Computed values

Compound, Space group, System, Theory, Remark, Result, measured
trigonal Li₃LaCSe, P3m1, -, HSE06@PBE, "doubtful: the step to a band edge, which was taken from another method's bands, may not hold here", theoretical E_gap 2.53 eV, -
NiAs-type molybdenum mononitride(101̄0) surface, P6₃/mmc, slab thickness = 5.0 Å, PBEsol, -, workfunction 5.08 eV, MoN (phase not stated): work function = 5.33 eV (capacitor top electrode material)
orthorhombic GaAlAsP, I2₁2₁2₁, -, GFN1-xTB (tight binding), -, Voigt–Reuss–Hill shear modulus 33.93 GPa; Young's modulus E in the Hill approximation 86.80 GPa; mixing enthalpy with respect to P4̄m2 GaAlAs₂ and P4̄m2 GaAlP₂ -26.94 meV per atom; polycrystalline Poisson's ratio ν (Hill average) 0.279; Vickers hardness H_V from an empirical formula 5.124 GPa; longitudinal sound speed in the polycrystalline material 5.406 km s⁻¹, -
orthorhombic TaW₂MoSe₈, Pmm2, "neutral tantalum self-interstitial (Taᵢ), 24-site supercell", PBE+D3(BJ), doubtful, density of states N(E) averaged over approximately E_F ± 0.4 eV 0.421 states/eV per atom, -
hexagonal Re₇B₃, P6₃mc, "neutral interstitial oxygen atom (Oᵢ), 40-site supercell", PBE, -, density of states N(E) averaged over approximately E_F ± 0.4 eV 0.511 states/eV per atom, -
cubic CoNi₃Si₈, Pm3̄m, "substitutional bismuth impurity at the silicon site (BiSi), substitution level 1/16", MACE-MPA-0 (machine-learned potential), -, energy of substitution 2.54 eV, -
B3 magnesium selenide(110) surface, -, slab thickness = 8.4 Å, rSCAN, -, specific surface energy 0.52 J/m2, -
orthorhombic GeSi₃O₈, Immm, "substitutional iron impurity at the silicon site (FeSi) (site 1 of 2), substitution level 1/9", r2SCAN, doubtful, theoretical energy of the lowest unoccupied state relative to the highest occupied state 0.978 eV, -
gallium monosulfide, -, two-dimensional (2D) nanosheet, HSE06@PBE, -, theoretical E_gap 3.33 eV, -
rhombohedral scandium orthoaluminate(112̄0) surface, R3c, slab thickness = 5.1 Å, PBE, -, average nearest-neighbor distance 1.875 angstrom; film thickness (nucleus to nucleus) 4.180 angstrom; smallest interatomic separation 1.783 angstrom, -
monoclinic Sb₄Se₃Te₃, C2/m, "two-dimensional (2D) nanosheet, 1L", r2SCAN+D4, -, ionization potential 5.24 eV, -
tetragonal InAl₂As₃(100) surface, I4̄m2, slab thickness = 6.2 Å, HSE06@PBE, -, theoretical lowest direct bandgap 1.282 eV, -